Simulation summary

Task: estimate the ωB97M-V//ωB97X-D3(BJ) result for gaseous Cu(vtms) (name: (vinyltrimethylsilane)copper).
Answer: proportion of Cu 4s character in the vertically ionised molecular orbital 85 %, proportion of C 2p character in the vertically ionised molecular orbital 6 %, ionized-orbital character not attributable to occupied free-atom shells (vertical ionization) 7 % and RMS radius of the orbital vacated by vertical ionization 1.9 Å